W2GaC (#194), at 4.5 GPa
functional: HSE12
remark: without LO-TO splitting
highest phonon wavenumber at q = 0 (without LO–TO splitting): 684 cm-1

Sc3CPb (#221), on the lattice of Sc3BPb
functional: DFT-PBEsol
average nearest-neighbor distance: 2.507 Å
average distance from the C site to its 6 nearest neighbors: 2.315 Å

AgRhCu3 (P2/m)
functional: DFT-PBEsol
atomic volume: 13 A^3/atom

BaSrSc4S4Se4 (C222), at 4 GPa
functional: DFT-r2SCAN
remark: without LO-TO splitting
highest phonon wavenumber at q = 0 (without LO–TO splitting): 406 cm-1

Fr2CsRbPt2H4 (Amm2)
functional: BEEF-vdW
atomic volume: 28 A^3/atom

InGeTe2 (R-3m)
functional: DFT-HSE06
atomic volume: 28 A^3/atom

Ag2CuAsS4 (#82)
functional: mTASK
orientationally averaged effective hole mass (harmonic average): 0.944 m₀

Sr2Ca2As2S (#139)
functional: PET-OMat-S (machine-learned potential)
remark: without LO-TO splitting
highest phonon wavenumber at q = 0 (without LO–TO splitting): 432 cm-1

ordered Zr0.75Ti0.25Si (#6)
functional: DFT-PBEsol
ΔEf: -1.0 eV/atom

SrLi2S2 (#164)
functional: r2SCAN+rVV10
ΔEf: -1.9 eV/atom

PtZn2 (#164)
functional: DFT-HSE06
remark: without LO-TO splitting
highest phonon wavenumber at q = 0 (without LO–TO splitting): 199 cm-1

Rh5Cu (#123), at 16 GPa
functional: DFT-HSE06
calculated energy band gap: 0.0 eV

Ca2SF2 (#164)
functional: HSEsol
atomic volume: 17 A^3/atom

cadmium carbodiimide (#119)
functional: DFT (LDA)
calculated energy band gap: 2.0 eV

HgZnSSe (R3m), -1.5% biaxial strain in the (0001) plane
functional: Stillinger-Weber (force field)
remark: without LO-TO splitting
highest phonon wavenumber at q = 0 (without LO–TO splitting): 432 cm-1

ordered Cd0.25Mg0.75O (#115)
functional: SCAN0
atomic volume: 13 A^3/atom